Relaxed structures from a DFT study of interstitial Cu at the threading edge (a-type) dislocation in ZnO (P63mc)

They can include metastable forms and reference structures, such as a clean host or a free molecule. Learned potentials proposed many of the starting structures, and made any amorphous part.

The defect in the dipole's cell (CuO340Zn340, charge +1), relaxed in r2SCAN:
681
Lattice="27.3351 0 0 1.646 28.0585 -0.0001 0 0 10.4225" pbc="T T T"
Zn 22.893 11.273 0.002
Zn 21.338 14.105 0.013
Zn 24.416 14.157 0.015
Zn 27.422 14.422 -0.001
Zn 22.877 16.896 0.046
Zn 19.843 17.047 0.016
Zn 25.852 17.208 0.024
Zn 1.5 17.5 0.008
Zn 4.558 17.682 0
Zn 24.225 19.981 0.04
Zn 18.547 20.201 0.005
Zn 27.162 20.293 0.038
Zn 2.912 20.458 0.011
Zn 24.964 22.889 0.016
Zn 17.453 23.037 -0.001
Zn 28.307 23.099 0.008
Zn 4.31 23.244 -0.001
Zn 22.926 25.49 0.009
Zn 26.4 25.661 0.013
Zn 2.514 25.846 0.001
Zn 19.417 25.759 0.014
Zn 21.407 19.639 0.218
Cu 22.232 22.076 0.803
O 20.86 22.867 1.814
O 15.032 8.673 1.949
O 3.383 8.824 1.947
O 12.001 8.893 1.938
O 6.231 9.219 1.931
O 9.168 9.27 1.921
O 16.738 11.496 1.95
O 13.73 11.719 1.94
O 4.602 11.948 1.94
O 10.781 12.005 1.93
O 7.681 12.115 1.938
O 15.325 14.554 1.944
O 12.332 14.787 1.94
O 9.248 14.92 1.944
O 16.909 17.385 1.947
O 13.894 17.59 1.945
O 10.812 17.722 1.948
O 15.553 20.383 1.945
O 19.606 0.167 1.977
O 22.978 0.167 1.986
O 16.201 0.303 1.976
O 26.414 0.309 1.983
O 2.535 0.499 1.979
O 12.775 0.498 1.972
O 5.968 0.665 1.98
O 9.359 0.665 1.977
O 17.935 2.933 1.968
O 21.299 2.883 1.973
O 24.669 2.918 1.975
O 0.759 3.053 1.974
O 14.534 3.079 1.968
O 4.215 3.26 1.977
O 11.101 3.294 1.973
O 7.665 3.468 1.989
O 19.648 5.645 1.964
O 22.971 5.631 1.967
O 16.315 5.734 1.96
O 26.313 5.693 1.967
O 2.372 5.849 1.966
O 12.936 5.906 1.959
O 5.83 6.142 1.976
O 9.481 6.207 1.975
O 21.328 8.442 1.961
O 18.156 8.514 1.955
O 24.51 8.469 1.962
O 27.66 8.598 1.958
O 19.794 11.327 1.959
O 22.89 11.29 1.965
O 25.97 11.399 1.963
O 1.655 11.631 1.954
O 21.347 14.141 1.967
O 24.398 14.194 1.97
O 18.323 14.315 1.954
O 27.401 14.439 1.965
O 3.047 14.721 1.956
O 6.115 14.901 1.95
O 22.862 16.981 1.99
O 19.885 17.12 1.967
O 25.836 17.228 1.986
O 1.483 17.514 1.974
O 4.549 17.69 1.963
O 7.677 17.758 1.955
O 21.457 20.016 2.049
O 24.236 20.002 2.006
O 18.59 20.207 1.96
O 27.158 20.3 2.002
O 2.91 20.459 1.976
O 6.072 20.543 1.964
O 12.435 20.5 1.95
O 9.261 20.557 1.957
O 24.963 22.864 2.032
O 17.619 22.992 1.973
O 28.315 23.09 1.992
O 4.314 23.231 1.978
O 14.268 23.179 1.965
O 7.635 23.295 1.969
O 10.948 23.278 1.965
O 22.935 25.445 2.006
O 19.505 25.594 1.988
O 26.396 25.624 2.002
O 2.513 25.821 1.986
O 16.08 25.778 1.968
O 12.678 25.949 1.97
O 5.928 25.97 1.978
O 9.305 26.013 1.973
Zn 19.606 2.062 2.589
Zn 22.991 2.06 2.595
Zn 16.199 2.195 2.589
Zn 26.414 2.195 2.596
Zn 2.533 2.383 2.594
Zn 12.768 2.388 2.587
Zn 5.984 2.558 2.593
Zn 9.347 2.56 2.59
Zn 17.96 4.813 2.586
Zn 21.306 4.761 2.592
Zn 24.655 4.797 2.593
Zn 0.708 4.928 2.592
Zn 14.587 4.958 2.584
Zn 4.153 5.131 2.592
Zn 11.155 5.17 2.588
Zn 7.665 5.372 2.593
Zn 19.72 7.51 2.595
Zn 22.927 7.496 2.599
Zn 16.543 7.591 2.589
Zn 26.125 7.552 2.598
Zn 1.935 7.675 2.594
Zn 13.434 7.724 2.584
Zn 4.966 7.863 2.589
Zn 10.43 7.911 2.583
Zn 21.329 10.294 2.603
Zn 24.467 10.32 2.605
Zn 18.207 10.367 2.595
Zn 27.564 10.448 2.6
Zn 15.15 10.526 2.585
Zn 3.251 10.671 2.587
Zn 12.144 10.74 2.575
Zn 6.19 11.048 2.597
Zn 9.204 11.094 2.591
Zn 22.89 13.128 2.613
Zn 19.774 13.166 2.604
Zn 25.988 13.24 2.609
Zn 16.733 13.345 2.587
Zn 1.665 13.479 2.596
Zn 13.737 13.571 2.577
Zn 4.644 13.786 2.596
Zn 10.747 13.841 2.587
Zn 7.689 13.947 2.597
Zn 21.322 15.963 2.624
Zn 24.44 16.017 2.628
Zn 18.291 16.155 2.595
Zn 27.44 16.278 2.616
Zn 15.317 16.405 2.582
Zn 3.084 16.566 2.605
Zn 12.305 16.632 2.585
Zn 6.137 16.744 2.601
Zn 9.234 16.764 2.594
Zn 19.933 18.949 2.631
Zn 16.994 19.234 2.583
Zn 1.434 19.363 2.62
Zn 13.951 19.442 2.582
Zn 4.521 19.542 2.605
Zn 7.672 19.612 2.596
Zn 10.831 19.575 2.588
Zn 19.252 21.954 2.602
Zn 26.733 22.119 2.636
Zn 15.888 22.217 2.583
Zn 2.688 22.309 2.608
Zn 5.992 22.404 2.596
Zn 9.287 22.418 2.589
Zn 12.58 22.356 2.583
Zn 21.192 24.676 2.599
Zn 24.72 24.744 2.62
Zn 17.736 24.87 2.583
Zn 28.177 24.959 2.61
Zn 4.259 25.103 2.599
Zn 10.974 25.148 2.589
Zn 14.333 25.052 2.586
Zn 7.627 25.165 2.594
Zn 22.938 27.37 2.592
Zn 19.516 27.491 2.606
Zn 26.379 27.515 2.605
Zn 2.5 27.703 2.6
Zn 16.083 27.665 2.59
Zn 12.673 27.833 2.589
Zn 5.936 27.852 2.595
Zn 9.309 27.893 2.594
Zn 22.837 18.785 2.657
Zn 25.815 19.048 2.656
Zn 7.716 8.38 2.768
Zn 23.688 21.639 2.865
O 13.445 7.72 4.546
O 4.962 7.864 4.545
O 10.454 7.906 4.537
O 12.139 10.739 4.541
O 6.215 10.993 4.545
O 9.186 11.044 4.537
O 13.727 13.565 4.546
O 10.731 13.822 4.544
O 7.689 13.923 4.549
O 19.605 2.067 4.578
O 22.99 2.074 4.582
O 16.207 2.191 4.576
O 26.411 2.211 4.582
O 2.53 2.399 4.582
O 12.773 2.395 4.577
O 5.978 2.557 4.586
O 9.352 2.555 4.583
O 17.964 4.822 4.567
O 21.305 4.772 4.572
O 24.653 4.812 4.573
O 0.704 4.945 4.573
O 14.594 4.963 4.567
O 4.153 5.147 4.578
O 11.153 5.182 4.575
O 7.657 5.329 4.594
O 19.723 7.515 4.562
O 22.926 7.503 4.565
O 16.551 7.591 4.554
O 26.123 7.559 4.563
O 1.932 7.68 4.555
O 7.734 8.057 4.601
O 21.331 10.296 4.566
O 24.47 10.322 4.568
O 18.205 10.364 4.558
O 27.569 10.447 4.563
O 15.145 10.517 4.55
O 3.257 10.673 4.552
O 22.896 13.128 4.574
O 19.771 13.162 4.565
O 25.997 13.24 4.571
O 16.721 13.333 4.552
O 1.67 13.482 4.564
O 4.658 13.766 4.555
O 21.327 15.954 4.578
O 24.448 16.018 4.584
O 18.278 16.135 4.557
O 27.419 16.298 4.583
O 15.317 16.402 4.552
O 3.08 16.559 4.571
O 12.297 16.622 4.551
O 6.135 16.733 4.562
O 9.228 16.753 4.555
O 22.856 18.771 4.6
O 19.917 18.892 4.576
O 25.71 19.112 4.616
O 17.025 19.239 4.553
O 1.387 19.364 4.591
O 13.964 19.436 4.555
O 4.5 19.537 4.576
O 7.665 19.608 4.566
O 10.832 19.57 4.559
O 19.379 21.978 4.612
O 26.603 22.122 4.637
O 15.935 22.218 4.576
O 2.645 22.309 4.599
O 5.978 22.406 4.581
O 9.288 22.421 4.572
O 12.597 22.357 4.57
O 21.234 24.593 4.598
O 24.708 24.73 4.62
O 17.766 24.865 4.575
O 28.16 24.955 4.604
O 4.248 25.108 4.589
O 14.351 25.055 4.575
O 7.625 25.172 4.58
O 10.98 25.154 4.575
O 22.938 27.373 4.589
O 19.534 27.455 4.595
O 26.373 27.522 4.597
O 2.493 27.715 4.59
O 16.096 27.665 4.58
O 12.681 27.837 4.578
O 5.931 27.861 4.585
O 9.311 27.899 4.582
O 23.184 21.814 4.714
Zn 5.869 6.17 5.147
Zn 9.425 6.258 5.136
Zn 19.612 0.195 5.203
Zn 22.98 0.198 5.205
Zn 16.206 0.313 5.191
Zn 26.417 0.337 5.206
Zn 2.537 0.522 5.201
Zn 12.776 0.516 5.191
Zn 5.969 0.674 5.197
Zn 9.361 0.673 5.194
Zn 21.298 2.905 5.196
Zn 24.672 2.942 5.196
Zn 17.933 2.955 5.191
Zn 0.762 3.078 5.194
Zn 14.534 3.096 5.185
Zn 4.22 3.281 5.19
Zn 11.096 3.317 5.183
Zn 7.667 3.45 5.19
Zn 22.971 5.64 5.192
Zn 16.307 5.741 5.177
Zn 19.645 5.653 5.188
Zn 26.32 5.702 5.186
Zn 2.389 5.858 5.17
Zn 12.916 5.911 5.159
Zn 21.328 8.437 5.199
Zn 18.156 8.506 5.193
Zn 24.512 8.463 5.2
Zn 27.661 8.589 5.196
Zn 15.037 8.66 5.185
Zn 3.38 8.819 5.189
Zn 12.019 8.887 5.18
Zn 6.259 9.171 5.202
Zn 9.169 9.23 5.193
Zn 19.787 11.309 5.206
Zn 22.893 11.275 5.213
Zn 25.98 11.386 5.209
Zn 16.727 11.478 5.193
Zn 1.663 11.624 5.198
Zn 13.725 11.709 5.183
Zn 4.621 11.924 5.192
Zn 10.771 11.985 5.183
Zn 7.684 12.096 5.197
Zn 21.342 14.108 5.224
Zn 24.413 14.17 5.226
Zn 18.3 14.283 5.203
Zn 27.414 14.436 5.211
Zn 15.308 14.542 5.186
Zn 3.066 14.706 5.204
Zn 12.317 14.772 5.188
Zn 6.123 14.889 5.201
Zn 9.244 14.91 5.196
Zn 22.873 16.924 5.241
Zn 19.85 17.043 5.233
Zn 25.834 17.246 5.235
Zn 16.893 17.379 5.193
Zn 1.495 17.506 5.225
Zn 13.88 17.579 5.192
Zn 4.554 17.682 5.213
Zn 10.804 17.715 5.197
Zn 7.677 17.753 5.204
Zn 18.595 20.206 5.193
Zn 27.137 20.302 5.25
Zn 15.555 20.375 5.196
Zn 2.898 20.454 5.225
Zn 6.066 20.543 5.21
Zn 12.435 20.497 5.197
Zn 9.26 20.558 5.202
Zn 21.222 22.715 5.246
Zn 17.674 22.997 5.184
Zn 28.271 23.093 5.241
Zn 4.299 23.238 5.214
Zn 14.285 23.184 5.191
Zn 7.632 23.303 5.203
Zn 10.954 23.284 5.196
Zn 22.952 25.489 5.207
Zn 19.535 25.561 5.185
Zn 26.398 25.649 5.227
Zn 2.511 25.839 5.214
Zn 16.091 25.786 5.196
Zn 5.927 25.983 5.204
Zn 9.306 26.024 5.198
Zn 12.682 25.959 5.194
Zn 24.153 20.042 5.335
Zn 24.863 22.898 5.328
Zn 21.408 19.673 5.443
O 12.001 8.893 7.148
O 6.231 9.219 7.142
O 9.168 9.27 7.132
O 10.781 12.006 7.141
O 7.68 12.116 7.149
O 18.617 20.203 7.149
O 19.611 0.173 7.192
O 22.982 0.176 7.196
O 16.203 0.297 7.18
O 26.41 0.303 7.195
O 2.531 0.493 7.191
O 12.777 0.494 7.182
O 5.967 0.662 7.191
O 9.359 0.663 7.188
O 17.935 2.935 7.179
O 21.299 2.885 7.183
O 24.672 2.921 7.185
O 0.758 3.051 7.185
O 14.535 3.077 7.176
O 4.214 3.257 7.188
O 11.101 3.292 7.184
O 7.665 3.466 7.2
O 19.647 5.646 7.175
O 22.971 5.631 7.178
O 16.315 5.735 7.171
O 26.315 5.695 7.178
O 2.372 5.849 7.177
O 12.936 5.905 7.17
O 5.83 6.142 7.187
O 9.482 6.207 7.187
O 21.328 8.443 7.172
O 18.156 8.515 7.166
O 24.511 8.47 7.173
O 27.66 8.6 7.169
O 15.032 8.674 7.159
O 3.383 8.825 7.159
O 19.793 11.327 7.17
O 22.89 11.29 7.176
O 25.97 11.402 7.173
O 16.738 11.497 7.161
O 1.653 11.637 7.166
O 13.73 11.721 7.151
O 4.601 11.95 7.151
O 21.347 14.14 7.179
O 24.397 14.196 7.181
O 18.324 14.317 7.166
O 27.395 14.452 7.176
O 15.327 14.557 7.155
O 3.045 14.726 7.167
O 12.333 14.788 7.151
O 6.114 14.902 7.161
O 9.248 14.921 7.155
O 22.859 16.98 7.188
O 19.891 17.122 7.186
O 25.817 17.259 7.196
O 16.915 17.392 7.16
O 1.476 17.523 7.188
O 13.896 17.592 7.156
O 4.544 17.692 7.174
O 10.812 17.723 7.16
O 7.675 17.759 7.166
O 27.126 20.308 7.206
O 15.567 20.381 7.157
O 2.891 20.456 7.187
O 6.064 20.541 7.175
O 12.44 20.499 7.161
O 9.26 20.556 7.168
O 17.672 22.987 7.16
O 28.244 23.067 7.216
O 4.29 23.222 7.191
O 14.284 23.174 7.169
O 7.628 23.291 7.18
O 10.952 23.274 7.174
O 22.95 25.485 7.205
O 19.525 25.564 7.177
O 26.376 25.608 7.217
O 2.5 25.808 7.199
O 16.093 25.767 7.186
O 12.682 25.944 7.181
O 5.922 25.964 7.189
O 9.304 26.009 7.184
O 21.477 20.031 7.278
O 24.164 20.095 7.26
O 21.212 22.749 7.25
O 24.78 22.836 7.288
Zn 19.351 21.965 7.683
Zn 19.605 2.065 7.801
Zn 22.993 2.066 7.806
Zn 16.2 2.188 7.793
Zn 26.413 2.19 7.806
Zn 2.532 2.379 7.804
Zn 12.769 2.385 7.795
Zn 5.983 2.556 7.803
Zn 9.347 2.558 7.8
Zn 17.96 4.814 7.798
Zn 21.305 4.763 7.802
Zn 24.657 4.798 7.804
Zn 0.708 4.926 7.802
Zn 14.588 4.955 7.792
Zn 4.153 5.13 7.803
Zn 11.155 5.169 7.798
Zn 7.664 5.371 7.803
Zn 19.719 7.51 7.806
Zn 22.927 7.497 7.809
Zn 16.542 7.591 7.8
Zn 26.126 7.553 7.809
Zn 1.935 7.675 7.804
Zn 13.433 7.724 7.795
Zn 4.965 7.863 7.799
Zn 10.43 7.912 7.794
Zn 21.329 10.295 7.814
Zn 24.468 10.321 7.816
Zn 18.207 10.367 7.807
Zn 15.149 10.527 7.796
Zn 27.564 10.451 7.81
Zn 3.249 10.674 7.797
Zn 12.144 10.741 7.785
Zn 6.189 11.049 7.808
Zn 9.204 11.095 7.801
Zn 22.892 13.128 7.824
Zn 19.774 13.166 7.815
Zn 25.988 13.244 7.817
Zn 16.733 13.346 7.798
Zn 1.659 13.487 7.805
Zn 13.738 13.573 7.787
Zn 4.641 13.789 7.807
Zn 10.747 13.843 7.797
Zn 7.688 13.948 7.808
Zn 21.327 15.96 7.837
Zn 24.44 16.022 7.833
Zn 18.292 16.157 7.805
Zn 27.42 16.298 7.822
Zn 15.322 16.41 7.791
Zn 3.075 16.572 7.817
Zn 12.307 16.634 7.796
Zn 6.133 16.747 7.811
Zn 9.233 16.766 7.805
Zn 19.944 18.95 7.845
Zn 25.747 19.097 7.849
Zn 17.018 19.246 7.793
Zn 1.4 19.374 7.833
Zn 13.962 19.446 7.792
Zn 4.506 19.546 7.814
Zn 7.667 19.613 7.806
Zn 10.833 19.577 7.798
Zn 23.035 21.722 7.802
Zn 26.584 22.108 7.819
Zn 15.928 22.222 7.756
Zn 2.643 22.308 7.808
Zn 5.978 22.403 7.803
Zn 9.286 22.418 7.796
Zn 12.591 22.357 7.785
Zn 21.221 24.676 7.752
Zn 24.693 24.726 7.842
Zn 17.756 24.858 7.785
Zn 28.16 24.942 7.821
Zn 14.339 25.046 7.791
Zn 4.251 25.096 7.809
Zn 10.975 25.145 7.798
Zn 7.624 25.162 7.804
Zn 22.943 27.384 7.815
Zn 19.521 27.469 7.777
Zn 26.375 27.504 7.812
Zn 2.496 27.693 7.809
Zn 16.087 27.659 7.791
Zn 5.934 27.848 7.805
Zn 12.674 27.83 7.796
Zn 9.309 27.89 7.803
Zn 22.859 18.77 7.872
Zn 7.715 8.381 7.979
O 10.453 7.909 9.748
O 9.185 11.045 9.747
O 19.042 21.992 9.694
O 19.609 2.089 9.789
O 22.991 2.078 9.794
O 16.194 2.236 9.781
O 26.411 2.214 9.793
O 2.53 2.402 9.793
O 12.766 2.408 9.786
O 5.977 2.559 9.797
O 9.348 2.56 9.794
O 17.965 4.832 9.779
O 21.308 4.779 9.782
O 24.653 4.813 9.785
O 0.704 4.946 9.784
O 14.588 4.98 9.775
O 4.152 5.147 9.789
O 11.149 5.188 9.786
O 7.655 5.33 9.804
O 19.724 7.518 9.773
O 22.927 7.505 9.776
O 16.55 7.596 9.765
O 26.123 7.559 9.774
O 1.933 7.679 9.765
O 13.443 7.726 9.756
O 4.963 7.863 9.755
O 7.736 8.056 9.813
O 21.33 10.297 9.777
O 24.47 10.322 9.779
O 18.205 10.364 9.769
O 27.571 10.443 9.773
O 15.144 10.518 9.761
O 3.26 10.669 9.762
O 12.138 10.741 9.751
O 6.215 10.991 9.756
O 22.893 13.126 9.785
O 19.768 13.161 9.776
O 26.001 13.232 9.78
O 16.72 13.332 9.763
O 1.677 13.473 9.773
O 13.724 13.563 9.756
O 4.661 13.763 9.766
O 10.73 13.821 9.755
O 7.689 13.922 9.76
O 21.321 15.953 9.792
O 24.451 16.003 9.79
O 18.272 16.135 9.767
O 27.438 16.276 9.788
O 15.307 16.396 9.76
O 3.088 16.555 9.782
O 12.292 16.618 9.761
O 6.138 16.731 9.772
O 9.226 16.751 9.765
O 22.857 18.731 9.812
O 19.884 18.909 9.789
O 25.78 19.057 9.811
O 16.991 19.231 9.764
O 1.412 19.358 9.804
O 13.94 19.427 9.764
O 4.51 19.535 9.785
O 7.664 19.605 9.776
O 10.822 19.566 9.769
O 26.68 22.109 9.825
O 15.82 22.214 9.756
O 2.671 22.309 9.799
O 5.982 22.406 9.788
O 9.277 22.42 9.78
O 12.558 22.354 9.772
O 24.697 24.747 9.849
O 21.115 24.821 9.765
O 17.733 24.895 9.796
O 28.162 24.965 9.815
O 4.25 25.113 9.798
O 14.328 25.064 9.783
O 7.622 25.175 9.79
O 10.971 25.158 9.785
O 22.936 27.381 9.814
O 26.373 27.53 9.804
O 19.498 27.571 9.774
O 2.494 27.72 9.799
O 16.08 27.692 9.785
O 12.673 27.846 9.787
O 5.93 27.864 9.795
O 9.307 27.903 9.792
O 23.429 21.707 9.865
Zn 9.421 6.262 10.346
Zn 20.343 23.188 10.334
Zn 19.612 0.218 10.408
Zn 22.982 0.202 10.416
Zn 26.418 0.34 10.415
Zn 16.167 0.376 10.409
Zn 2.537 0.525 10.412
Zn 12.76 0.532 10.403
Zn 5.967 0.677 10.409
Zn 9.355 0.679 10.405
Zn 21.303 2.914 10.408
Zn 24.673 2.944 10.408
Zn 17.933 2.965 10.4
Zn 0.763 3.079 10.405
Zn 14.519 3.118 10.398
Zn 4.219 3.282 10.401
Zn 11.089 3.324 10.395
Zn 7.664 3.452 10.401
Zn 22.974 5.643 10.403
Zn 16.306 5.745 10.388
Zn 19.646 5.657 10.4
Zn 26.32 5.703 10.397
Zn 2.389 5.857 10.381
Zn 12.909 5.92 10.369
Zn 5.868 6.17 10.358
Zn 21.328 8.438 10.411
Zn 18.156 8.507 10.404
Zn 24.513 8.463 10.412
Zn 27.663 8.587 10.407
Zn 15.036 8.662 10.397
Zn 3.381 8.817 10.401
Zn 12.017 8.891 10.392
Zn 6.259 9.169 10.413
Zn 9.168 9.232 10.404
Zn 19.786 11.309 10.418
Zn 25.982 11.38 10.421
Zn 16.727 11.478 10.404
Zn 1.666 11.618 10.409
Zn 13.724 11.708 10.395
Zn 4.622 11.922 10.403
Zn 10.77 11.985 10.395
Zn 7.683 12.096 10.408
Zn 18.298 14.284 10.415
Zn 15.305 14.538 10.397
Zn 3.068 14.703 10.413
Zn 12.315 14.769 10.399
Zn 6.124 14.888 10.412
Zn 9.243 14.909 10.407
Zn 16.881 17.373 10.402
Zn 13.873 17.573 10.404
Zn 10.801 17.713 10.408
Zn 7.677 17.753 10.414
Zn 15.524 20.37 10.404
Zn 6.07 20.545 10.42
Zn 12.42 20.497 10.407
Zn 9.255 20.558 10.413
Zn 14.217 23.198 10.408
Zn 7.629 23.306 10.414
Zn 10.932 23.29 10.409
Zn 16.049 25.822 10.405
Zn 5.926 25.988 10.415
Zn 9.3 26.029 10.409
Zn 12.665 25.971 10.406
